Computed values

We ran RPA, on RPBE's structures on the HfIr4Sc2Ti(001) surface (Pm) and found that its CO adsorption energy (RPA) is -1.59 eV.

When the (100) surface of Cu6NbO8 (I422) is calculated with r2SCAN, the r2SCAN-calculated fluorine adsorption energy ΔE_F is -0.21 eV.

When IrMo17S36 (Cm) is calculated with HSE06+D3, the calculated E_g is 0.3 eV.

When Cu4In3S16ScSi4 (P-4) is calculated with r2SCAN, the mass density is 3.44 g/cm³, the energy relative to competing phases is 25 meV per atom and the crystal binding energy relative to isolated atoms is 4.11 eV atom⁻¹.

We ran HSEsol on Al2Ba2GeLi2Mg2N8Si (P-4) and found that its calculated E_g is 3.5 eV.

We ran HSE06+D3 on AsCs4Li3MgTe3 (C2/m) and found that its heat of formation is -1.1 eV atom⁻¹.

When Hf3Lu4Se12 (C2/m) is calculated with HSE06, the calculated E_g is 1.7 eV.

We ran r2SCAN on La3NTe3 (I4132) and found that its magnetic moment is 0.0 μB/atom.

We ran HSE06 on AlMgP2Rb (P2/c) and found that its calculated E_g is 2.3 eV.

We ran r2SCAN on the OsPdRe3Ti5(101) surface (P4/mmm) and found that its surface formation energy is 3.0 J m-2.

When PtTi9O20 (Cmmm) is calculated with r2SCAN, the shear modulus is 112 GPa and the tensile modulus is 290 GPa.

We ran r2SCAN on the (221) surface of Nb3In (Pm-3n) and found that its work function φ is 3.9 eV.

When the Pt2Ta(210) surface (Pnma) is calculated with r2SCAN, the work function φ is 5.0 eV.

We ran HSE06 on BiNa2O6Sb (R3) and found that its calculated direct band gap is 3.26 eV.

We ran HSE06 on Ba2Sr2GeTe2 (I-4) and found that its calculated direct band gap is 1.26 eV and its calculated E_g (with SOC) is 1.19 eV.

We ran r2SCAN on Ni4ScSn (F-43m) and found that its heat of formation is -0.4 eV atom⁻¹.